Computed values

a PZT 75/25(010) slab [Cm, No. 8] (terminated by a half layer of Pb₂Zr₂O₂, with O beneath) was studied in DFT (r2SCAN), where its depth of empty surface states below the conduction band minimum equals 0.14 eV and its isotropic surface stress f (tensile positive) equals 1.8 N/m.
Within DFT (r2SCAN), a Cr₄GaNiS₈(110) slab [F4̄3m, No. 216] (terminated by S (out of CrS₂), with CrS (out of CrS₂), NiGaCr₂S₄ and CrS₂ beneath) is found to have a depth of empty surface states below the conduction band minimum of 0.16 eV and an isotropic surface stress f (tensile positive) of -0.1 N/m.
Within DFT (r2SCAN), the (0001) surface of MgHfO3 [R-3] (ending in Mg over 3 O) is found to have a depth of empty surface states below the conduction band minimum of 0.38 eV and an isotropic surface stress f (tensile positive) of -3.1 N/m.
a Bi₂In₄S₉(001) slab [P2₁/m, No. 11] (Bi-terminated, with S (out of InS₂), S, InS (out of InS₂) and In beneath) was studied in r2SCAN+rVV10, where its depth of empty surface states below the conduction band minimum equals 1.19 eV and its isotropic surface stress f (tensile positive) equals 0.7 N/m.
Within r2SCAN+rVV10, the (120) surface of Ba(OH)2·H2O [Pmc21] (ending in H over H and Ba) is found to have a depth of empty surface states below the conduction band minimum of 0.42 eV and an isotropic surface stress f (tensile positive) of 0.6 N/m.
Within DFT (r2SCAN), the (121) surface of ScInO3 [Pnma] (ending in O over 3 O) is found to have a depth of empty surface states below the conduction band minimum of 0.64 eV and an isotropic surface stress f (tensile positive) of 2.3 N/m.
an AsS₃Sc(103) slab [Pnma, No. 62] (S-terminated, with As, S, 2 S, S, ScS and ScAs beneath) was studied in r2SCAN+rVV10, where its depth of empty surface states below the conduction band minimum equals 0.27 eV and its isotropic surface stress f (tensile positive) equals 0.1 N/m.
a black zinc diphosphide(001) slab (P-terminated, with P and ZnP beneath) was studied in DFT (r2SCAN), where its depth of empty surface states below the conduction band minimum equals 0.52 eV and its isotropic surface stress f (tensile positive) equals -0.5 N/m.
a C₂₂H₂₄CuN₄O₄(111̄) slab [P1̄, No. 2] (terminated by O (out of CONH), with a half layer of C₂O₂H₄, 2 C, CH₃, CNH (out of CONH) and CH beneath) was studied in r2SCAN+rVV10, where its depth of empty surface states below the conduction band minimum equals 1.33 eV and its isotropic surface stress f (tensile positive) equals 0.1 N/m.
The (112) surface of KPb2Br5 [I4/mcm] (ending in half a plane of Br over half a plane of K2Pb2, Br, half a plane of Br and Pb) was studied in r2SCAN+rVV10, where its depth of empty surface states below the conduction band minimum equals 0.11 eV and its isotropic surface stress f (tensile positive) equals 0.1 N/m.
The (001) surface of SrCaSn [Pnma] (ending in Sr over Sn) was studied in DFT (r2SCAN), where its depth of empty surface states below the conduction band minimum equals 0.12 eV and its isotropic surface stress f (tensile positive) equals -0.1 N/m.
Within r2SCAN+U, a CoF₆Hf(011̄2) slab [R3̄m, No. 166] (terminated by a half layer of F, with CoHfF₄ beneath) is found to have a depth of empty surface states below the conduction band minimum of 0.41 eV and an isotropic surface stress f (tensile positive) of 1.1 N/m.
Within DFT (r2SCAN), a barium hydroxybromide(001) slab [Pnma, No. 62] (Br-terminated, with BaH beneath) is found to have a depth of empty surface states below the conduction band minimum of 0.13 eV and an isotropic surface stress f (tensile positive) of 0.1 N/m.
Within r2SCAN+U, a MnO₈Ta₂Zn₂(010) slab [C2/c, No. 15] (terminated by 2 O, with Zn₂MnO₂ (out of Zn₂MnTa₂O₂), 2 Ta (out of Zn₂MnTa₂O₂) and 4 O beneath) is found to have a depth of empty surface states below the conduction band minimum of 0.82 eV and an isotropic surface stress f (tensile positive) of 0.8 N/m.
Within DFT (r2SCAN), an O₄SeTe(010) slab [Cc, No. 9] (O-terminated, with TeO₂ beneath) is found to have a depth of empty surface states below the conduction band minimum of 0.10 eV and an isotropic surface stress f (tensile positive) of -0.1 N/m.
Within DFT (r2SCAN), a Ba₃O₅SSc₂(001) slab [P4/mmm, No. 123] (terminated by a half layer of S, with Ba beneath) is found to have a depth of empty surface states below the conduction band minimum of 1.13 eV and an isotropic surface stress f (tensile positive) of -1.1 N/m.
Within DFT (r2SCAN), a delafossite copper scandium oxide(011̄5) slab [R3̄m, No. 166] (terminated by a half layer of Cu, with ScO₂ beneath) is found to have a depth of empty surface states below the conduction band minimum of 0.71 eV and an isotropic surface stress f (tensile positive) of 0.8 N/m.
Within DFT (r2SCAN), the (100) surface of NaPTeO5 [P-1] (ending in TeO2 over O) is found to have a depth of empty surface states below the conduction band minimum of 0.19 eV and an isotropic surface stress f (tensile positive) of 0.1 N/m.
a Bi₂O₂Sr₅(102) slab [P4/mmm, No. 123] (terminated by a half layer of Sr, with Sr and Sr beneath) was studied in r2SCAN+rVV10, where its depth of empty surface states below the conduction band minimum equals 0.49 eV and its isotropic surface stress f (tensile positive) equals 0.4 N/m.
a Ba₃Mn₂O₉Pt(011̄2) slab [R3̄m, No. 166] (terminated by a half layer of O, with Ba beneath) was studied in r2SCAN+U, where its depth of empty surface states below the conduction band minimum equals 0.38 eV and its isotropic surface stress f (tensile positive) equals 0.5 N/m.
a F₆HfV(100) slab [Fm3̄m, No. 225] (terminated by a half layer of F, with HfVF₄, 2 F and HfVF₄ beneath) was studied in r2SCAN+U, where its depth of empty surface states below the conduction band minimum equals 0.61 eV and its isotropic surface stress f (tensile positive) equals 0.3 N/m.
Within DFT (r2SCAN), the (010) surface of BiRhO3 [Pnma] (ending in half a plane of BiO over O) is found to have a depth of empty surface states below the conduction band minimum of 0.54 eV and an isotropic surface stress f (tensile positive) of 1.9 N/m.
a diselenium pentoxide(001) slab [P2₁/c, No. 14] (O-terminated, with O and Se beneath) was studied in r2SCAN+rVV10, where its depth of empty surface states below the conduction band minimum equals 0.13 eV and its isotropic surface stress f (tensile positive) equals 0.3 N/m.
Within DFT (r2SCAN), the (100) surface of Cs3PuO4(OH)2·3H2O [C2/c] (ending in half a plane of CsO over H) is found to have a depth of empty surface states below the conduction band minimum of 0.11 eV and an isotropic surface stress f (tensile positive) of 0.3 N/m.
The (010) surface of ScVPt2Sn2 [Pmn21] (ending in ScSn over Pt) was studied in DFT (r2SCAN), where its depth of empty surface states below the conduction band minimum equals 0.12 eV and its isotropic surface stress f (tensile positive) equals 1.1 N/m.
an As₃HSr₅(101̄1) slab [P6₃/mcm, No. 193] (terminated by a half layer of Sr₂H, with As beneath) was studied in r2SCAN+rVV10, where its depth of empty surface states below the conduction band minimum equals 0.44 eV and its isotropic surface stress f (tensile positive) equals 0.2 N/m.
Within r2SCAN+U, the (001) surface of Ba2FeO4 [P21/c] (ending in Ba over O) is found to have a depth of empty surface states below the conduction band minimum of 0.12 eV and an isotropic surface stress f (tensile positive) of 0.6 N/m.
Within DFT (r2SCAN), a CuFNbO₃(010) slab [P1̄, No. 2] (O-terminated, with Cu beneath) is found to have a depth of empty surface states below the conduction band minimum of 0.54 eV and an isotropic surface stress f (tensile positive) of 1.1 N/m.
an ordered In₀.₂Al₀.₈Sb(010) slab [Imm2, No. 44] (AlSb-terminated, with AlSb and InSb beneath) was studied in r2SCAN+rVV10, where its depth of empty surface states below the conduction band minimum equals 0.40 eV and its isotropic surface stress f (tensile positive) equals 0.2 N/m.
Within r2SCAN+rVV10, a C₁₂H₈FeN₁₀(100) slab [C2/m, No. 12] (H-terminated, with H, C, C, CH, N and C beneath) is found to have a depth of empty surface states below the conduction band minimum of 0.10 eV and an isotropic surface stress f (tensile positive) of 0.0 N/m.
a BaCuFSe(101) slab [P4/nmm, No. 129] (Ba-terminated, with CuF beneath) was studied in DFT (r2SCAN), where its depth of empty surface states below the conduction band minimum equals 0.39 eV and its isotropic surface stress f (tensile positive) equals 0.1 N/m.
a calcium ferrite-type magnesium aluminate(100) slab [Pnma, No. 62] (O-terminated, with Al beneath) was studied in DFT (r2SCAN), where its depth of empty surface states below the conduction band minimum equals 1.74 eV and its isotropic surface stress f (tensile positive) equals 0.4 N/m.